First-principles data

| formula | space group | method | remark | bulk-to-shear modulus ratio | speed of sound (longitudinal) [km/s] | v$_t$ [km/s] | average speed of sound [km/s] | Debye temperature [K] | κ$_L$,min [W/(m K)] |
|---|---|---|---|---|---|---|---|---|---|
| RuSbTe | Pmn21 | DFT-r2SCAN | metallic, and in good metals electrons carry most of the heat | 1.60 | 4.96 | 2.89 | 3.21 | 338 | 0.75 |